An O atom (bonded to 3 Ga; 2.84 Å from the defect) at interstitial H (charge -1; as H on metal; nearest metals Ga at 1.6 Å, Zn at 1.7 Å, In at 3.3 Å, Ga at 3.4 Å and In at 3.4 Å) in low-density amorphous InGaZnO4 (5.24 g/cm³) was studied in r2SCAN (remark: such values missed their lab check; a learned potential made the glass; usually not the lowest form at this charge), where its nuclear quadrupole coupling constant C_Q of ¹⁷O equals 5.35 MHz and its EFG tensor asymmetry equals 0.04.
Within HSE06 on r2SCAN geometries, an O atom (bonded to 2 In, 1 Ga and 1 Zn; 2.71 Å from the defect) at an O vacancy (charge +2; the missing O was bonded to 2 In and 1 Ga; nearest metals In at 2.2 Å, In at 2.5 Å, Ga at 3.0 Å, Ga at 3.1 Å and In at 3.3 Å) in amorphous 3:1:2 indium-gallium-zinc oxide (remark: such values missed their lab check; a learned potential made the glass; includes a lasting rearrangement of the glass) is found to have a nuclear quadrupole coupling constant C_Q of ¹⁷O of 3.23 MHz.
Within LAK on r2SCAN geometries, an O atom (bonded to 3 In; 3.63 Å from the defect) at an O vacancy (charge 0; the missing O was bonded to 3 In and 1 Zn; nearest metals In at 1.8 Å, Zn at 2.4 Å, In at 2.6 Å, In at 2.7 Å and In at 3.0 Å) in a-In-Zn-O (cation ratio In:Zn = 5:1) (remark: such values missed their lab check; a learned potential made the glass; it may ionize in a larger cell) is found to have a nuclear quadrupole coupling constant C_Q of ¹⁷O of 4.57 MHz.